Task: estimate the PBEsol on HSE06 geometries result for Sc on Zr's site next to a vacancy of O in monoclinic ZrO2 (P21/c) (charge 0, spin 1/2, on the O site with 3 Zr at a mean 2.09 Å, about C1 symmetry, nucleus: Zr with 6 O at 2.04 to 2.26 Å, 3.45 Å from the atom with the most spin) (remark: not checked against measurements).
Answer: e²qQ/h (⁹¹Zr) -42.8 MHz